DFT results

| formula | system | functional | remark | added area-specific resistance vs. the undoped boundary [fΩ m²] | Sharvin-corrected specific resistance [fΩ m²] | R̄ [%] | Landauer conductance per unit area [×10¹⁵ S/m²] |
|---|---|---|---|---|---|---|---|
| Ti at the Σ5 (210)[001] symmetric tilt grain boundary in bcc W | substitutional (W replaced), solute loading 1.11 atoms per nm² | PBEsol + Landauer transport | the same calculation in r2SCAN missed its lab check on pure metals' clean boundaries; may not be converged | 0.050 | 1.38 | 56.4 | 0.4074 |
| F impurity at the hcp Ru (20-21)[1-210] symmetric tilt GB | substitutional (Ru replaced), solute loading 1.39 atoms per nm² | LAK + Landauer transport | the same calculation in r2SCAN missed its lab check on pure metals' clean boundaries; may not be converged | 0.073 | 0.539 | 44.8 | 0.8311 |
| Mg at the Σ19 (331)[1-10] symmetric tilt grain boundary in fcc Al | substituting for Al, 2.88 solute atoms per nm² | LAK + Landauer transport | the same calculation in r2SCAN missed its lab check on pure metals' clean boundaries; may not be converged | 0.059 | 0.441 | 37.2 | 0.8446 |
| Σ5 (210)[001] symmetric tilt GB in CsCl-type NiAl with Mn on Ni sites | solute coverage of 2.73 nm⁻² | PBEsol + Landauer transport | the same calculation in r2SCAN missed its lab check on pure metals' clean boundaries; what a magnetic solute adds depends strongly on the functional; may not be converged | 0.276 | 1.06 | 52.0 | 0.4910 |
| C-decorated Σ9 (114)[1-10] symmetric tilt grain boundary in fcc Rh | interstitial impurity, 0.82 impurity atoms per nm² | r2SCAN + Landauer transport | this method missed its lab check on pure metals' clean boundaries; may not be converged | 0.023 | 0.433 | 50.7 | 1.171 |
| Cu solute at the Ir Σ5(310)[001] STGB (fcc) | substitutional (Ir replaced), solute loading 4.28 atoms per nm² | PBEsol + Landauer transport | the same calculation in r2SCAN missed its lab check on pure metals' clean boundaries; may not be converged | -0.061 | 0.723 | 59.8 | 0.8268 |
| Sc-decorated Σ17 (410)[001] symmetric tilt GB in face-centred cubic Cu | substitutional (Cu replaced), solute loading 1.26 atoms per nm² | r2SCAN + Landauer transport | this method missed its lab check on pure metals' clean boundaries; may not be converged | 0.076 | 0.205 | 18.9 | 0.9208 |
| Sc at the Σ9 (114)[1-10] symmetric tilt grain boundary in bcc Mo | substituting for Mo, 1.19 solute atoms per nm² | r2SCAN + Landauer transport | this method missed its lab check on pure metals' clean boundaries; may not be converged | 0.008 | 0.899 | 52.5 | 0.5840 |
| W substituting for Al at the Σ5 (310)[001] symmetric tilt grain boundary in θ-CuAl2 | 2.2 solute atoms per nm² | LAK + Landauer transport | the same calculation in r2SCAN missed its lab check on pure metals' clean boundaries; may include another fault beside the boundary; may not be converged | 0.468 | 0.992 | 47.4 | 0.4777 |